First-principles data

rhombohedral Ti3VSb2(PO4)6 (R3, rhombohedral) was studied in r2SCAN+U, where its number of electrons in occupied 5p states per Sb atom equals 1.3, its centre of gravity of the occupied Sb 5p states with respect to the top of the valence band equals -7.23 eV, its number of electrons in occupied 3p states per P atom equals 1.0, its centre of gravity of the occupied P 3p states with respect to the top of the valence band equals -8.15 eV, its number of electrons in occupied 2p states per O atom equals 4.9 and its centre of gravity of the occupied O 2p states with respect to the top of the valence band equals -6.03 eV. Tl6SeI2Br2 (C2/m) was studied in r2SCAN+rVV10, where its number of electrons in occupied 6s states per Tl atom equals 1.8, its centre of gravity of the occupied Tl 6s states with respect to the top of the valence band equals -4.54 eV, its number of electrons in occupied 6p states per Tl atom equals 1.0, its number of electrons in occupied 4p states per Se atom equals 4.5, its centre of gravity of the occupied Se 4p states with respect to the top of the valence band equals -1.52 eV and its number of electrons in occupied 5p states per I atom equals 5.2. tetragonal CaIn2Ga (P4/mmm, tetragonal) was studied in r²SCAN, where its number of electrons in occupied 4p states per Ga atom equals 2.2 and its Ga 4p-band center vs. EF (occupied states) equals -2.48 eV. monoclinic Ba2Sr3Sn4 (P21/c, monoclinic) was studied in r²SCAN, where its number of electrons in occupied 5p states per Ba atom equals 6.0, its Ba 5p-band center vs. EF (occupied states) equals -13.82 eV, its number of electrons in occupied 5s states per Sn atom equals 1.7, its Sn 5s-band center vs. EF (occupied states) equals -6.60 eV, its number of electrons in occupied 5p states per Sn atom equals 3.8 and its Sn 5p-band center vs. EF (occupied states) equals -1.15 eV.